Simulation summary

Q: What does r2SCAN+SOC give for ScTi$_5$ [P$\bar{6}$2m, No. 189]?
A: The density of states N(E) averaged over approximately E$_F$ ± 0.4 eV is 1.057 states/eV per atom.

Task: estimate the PBEsol+SOC result for Ce$_2$Fe$_3$CoP$_4$ [C222, No. 21] (remark: doubtful).
Answer: density of states N(E) averaged over approximately E$_F$ ± 0.4 eV 1.643 states/eV per atom

Task: estimate the r2SCAN+rVV10 result for NiW$_3$B$_4$ [Cm, No. 8].
Answer: density of states N(E) averaged over approximately E$_F$ ± 0.4 eV 0.348 states/eV per atom

Q: What does hybrid DFT (HSE06) give for HfRh2Zn [Immm]?
A: The density of states N(E) averaged over approximately E$_F$ ± 0.4 eV is 0.167 states/eV per atom.

Task: estimate the vdW-DF-cx result for Y6Ge3Se2S [C2/m].
Answer: density of states N(E) averaged over approximately E$_F$ ± 0.4 eV 0.273 states/eV per atom

Task: estimate the vdW-DF-cx result for Sn$_4$As$_7$N [R3, No. 146].
Answer: density of states N(E) averaged over approximately E$_F$ ± 0.4 eV 0.371 states/eV per atom

Task: estimate the hybrid DFT (HSE06) result for CGe$_2$Pb$_5$ [I$\bar{4}$2m, No. 121].
Answer: density of states N(E) averaged over approximately E$_F$ ± 0.4 eV 0.192 states/eV per atom

Q: What does DFT (LDA) give for HfTi$_5$W$_2$Zn$_4$ [I4/mmm, No. 139]?
A: The density of states N(E) averaged over approximately E$_F$ ± 0.4 eV is 0.875 states/eV per atom.

Q: What does DFT (PBEsol) give for TiAlRu$_2$ [C2/m, No. 12]?
A: The density of states N(E) averaged over approximately E$_F$ ± 0.4 eV is 0.624 states/eV per atom and the highest phonon frequency at q = 0 for the cell used in the calculation is 350.2 cm-1.

Q: What does AM05 give for Ti$_4$MgCd [Cmmm, No. 65] (remark: doubtful: the average over energy may be far from the value at the Fermi level itself, and can even change the other way)?
A: The density of states N(E) averaged over approximately E$_F$ ± 0.4 eV is 0.752 states/eV per atom.

Q: What does r2SCAN+SOC give for Y$_3$LuZr$_2$P$_6$ [Amm2, No. 38]?
A: The density of states N(E) averaged over approximately E$_F$ ± 0.4 eV is 0.262 states/eV per atom and the mixing enthalpy with respect to I4/mmm Y$_2$ZrP$_3$ and I4/mmm Lu$_2$ZrP$_3$ is 3.805 meV/atom.

Q: What does PBEsol+SOC give for FeRh$_2$In [R$\bar{3}$m, No. 166] (remark: not the ground state)?
A: The density of states N(E) averaged over approximately E$_F$ ± 0.4 eV is 0.956 states/eV per atom, the highest spin magnetic moment among all atomic sites is 3.250 μB and the largest single-atom μ$_{orb}$ (magnitude) is 0.085 μB.